Computed values

Formula  Symmetry  System  experiment  Theory  Remark  Result
MoTiHg3O2F8  P1, triclinic  -  -  HSE06  -  computed bandgap energy 3.31 eV
Mg<sub>3</sub>Ga<sub>4</sub>Se<sub>4</sub>S<sub>5</sub>  No. 164  -  -  r2SCAN+rVV10  -  theoretical density 3.95 g/cm³; E<sub>hull</sub> (compound itself excluded from the hull) -17 meV atom⁻¹; crystal binding energy relative to isolated atoms 3.85 eV/atom
LiBaP  No. 187  -  -  at 0 K, r2SCAN  -  largest clamped electro-optic coefficient 7.01 pm/V; highest clamped EO figure of merit n³r 127.8 pm/V; constant-strain n³r normalised by the permittivity along the field for the most favourable direction 9.15 pm/V
PbAs<sub>2</sub>O<sub>6</sub>  No. 162  -  -  r2SCAN  without LO-TO splitting  highest phonon wavenumber at q = 0 (without LO–TO splitting) 743 cm^-1
BaBiSb<sub>2</sub>  No. 123  -  -  r2SCAN+rVV10  -  α<sub>sol</sub> (flat surface) 23 %; localised surface plasmon Q factor (−ε<sub>1</sub>/ε<sub>2</sub>) for 532 nm light 1.14; reflectance R at λ = 532 nm 71 %; light transmittance τ<sub>v</sub> of a layer of thickness 10 nm under daylight illumination 31 %; difference in reflectivity between polarization directions at a wavelength of 532 nm 0 points
magnesite (magnesium carbonate)  -  -  density = 3.04 g/cm³ (magnesite), cohesive energy = 5.648 eV per atom  r2SCAN  -  theoretical density 3.02 g/cm³; E<sub>hull</sub> (compound itself excluded from the hull) -150 meV atom⁻¹; crystal binding energy relative to isolated atoms 5.78 eV/atom
CsCuCdS<sub>2</sub>  No. 156  -  -  r2SCAN+rVV10  -  volume per atom 24.4 Å^3/atom
cadmium orthoborate  No. 12  -  -  r2SCAN  -  m<sub>h</sub>* along the heaviest direction 11.69 m₀; splitting between the top two valence bands at the VBM 0.49 eV; minimum CB to CB+1 separation ΔE<sub>min</sub> around the CBM 3.36 eV; minimum energy spacing between the highest and second-highest valence bands near the band edge 0.37 eV
Ba2Ca2Rh3H12  Fmmm  -  -  PBEsol  -  formation enthalpy -0.59 eV/atom
Li<sub>2</sub>MgPt  No. 225  -  -  PBE  -  net spin moment 0.00 μB/atom
Sb2Se2ICl  Pmn21  -  -  r2SCAN  -  high-frequency dielectric constant 8.45
Zr<sub>3</sub>AuH<sub>2</sub>  No. 131  element: H  -  PET-MAD, harmonic (on a structure that the potential relaxed and DFT didn't)  -  wavenumber of the lowest-lying q = 0 optical phonon computed with an ML potential (negative for an unstable mode) 67 cm^-1; ML-potential frequency of the top Gamma-point phonon excluding the LO shift 1392 cm^-1; lowest cell-doubling zone-boundary phonon frequency (MLIP, imaginary modes shown as negative) 41 cm^-1; imaginary soft-mode frequency from an ML potential (most negative value, 0 if none) 0 cm^-1; MLIP maximum phonon frequency 1404 cm^-1; first moment of the normalised phonon DOS from a machine-learned potential 461 cm^-1
LiNb<sub>2</sub>B<sub>2</sub>  No. 127  -  -  linear response in PBEsol  -  electron-phonon coupling strength 0.54
KCaBiF<sub>6</sub>  No. 174  -  -  r2SCAN  -  volume per atom 13.8 Å^3/atom
LuNiIn4  Cmcm  -  -  r2SCAN  -  net spin moment 0.00 μB/atom
InGaTe<sub>5</sub>  No. 82  -  -  r2SCAN+rVV10  -  ε<sub>s</sub> 22.3
Mg<sub>3</sub>ZrHg<sub>5</sub>  No. 123  -  -  r2SCAN+rVV10  -  volume per atom 20.5 Å^3/atom
K2Ga3Se4  P-6m2  -  -  r2SCAN+rVV10  -  net spin moment 0.00 μB/atom
ZnCl2  P42/nmc  -  -  r2SCAN+D4  -  ε<sub>s</sub> 5.7
SrErGa  No. 62  -  -  r2SCAN  -  theoretical density 6.02 g/cm³; D(E<sub>F</sub>) 0.014 per eV per atom
thallium bismuth sulfide  No. 160  -  -  r2SCAN  -  formation enthalpy -0.48 eV/atom
TlF  P4/nmm  -  -  r2SCAN+rVV10  -  CBM effective mass 0.36 m₀
Ag<sub>2</sub>MgTe<sub>2</sub>  No. 164  -  -  r2SCAN+rVV10  -  theoretical density 6.63 g/cm³; E<sub>hull</sub> (compound itself excluded from the hull) 41 meV atom⁻¹; crystal binding energy relative to isolated atoms 3.05 eV/atom
Ti4C3N  Pm-3m  -  -  r2SCAN  -  line resistivity at 8 nm linewidth and 300 K (square cross-section, r2SCAN) 25.6 micro-ohm cm
Li<sub>3</sub>Zn<sub>3</sub>Sb<sub>2</sub>As  No. 44  -  -  HSE06  -  formation enthalpy -0.50 eV/atom
Na<sub>2</sub>PbSnF<sub>6</sub>  No. 146  -  -  r2SCAN  -  formation enthalpy -2.65 eV/atom
NaInTe<sub>2</sub>  No. 140  -  -  r2SCAN+rVV10 with independent particles and G0W0's gap  on G0W0's gap  maximum theoretical power conversion efficiency (PCE) of a solar absorber layer 500 nm thick 6.3 %; α at λ = 1064 nm 0.00 per μm
HgInAlS<sub>4</sub>  No. 82  -  -  HSE06  -  computed bandgap energy 2.56 eV
Cu<sub>2</sub>CoRhO<sub>4</sub>  No. 12  -  -  HSE06  -  computed minimum direct energy gap 2.42 eV
Ti<sub>4</sub>ZnInC<sub>2</sub>  No. 187  -  -  r2SCAN  -  theoretical density 5.68 g/cm³; E<sub>hull</sub> (compound itself excluded from the hull) 33 meV atom⁻¹; D(E<sub>F</sub>) 0.49 per eV per atom
NaCeNi<sub>2</sub>P<sub>2</sub>  No. 164  -  -  r2SCAN  -  formation enthalpy -0.87 eV/atom
PtGe2  Fm-3m  -  -  PBEsol  -  net spin moment 0.00 μB/atom